DFT results

Zr₆VNiO₂ (space group Amm2); EV93; total magnetic moment per atom 0.13 μ_B/atom
Nb₂Fe(100) surface (space group I4/mmm), 7.8 Å film; DFT-r2SCAN; total magnetic moment per atom 0.62 μ_B/atom